Compound; Method; Remark; Mean Born charge of O [e]; Mean Born charge of Ta [e]; Mean Born charge of Ti [e]
amorphous Ta57Ti43 oxide; r2SCAN+rVV10; a learned potential made the glass; -2.59; 6.38; 5.15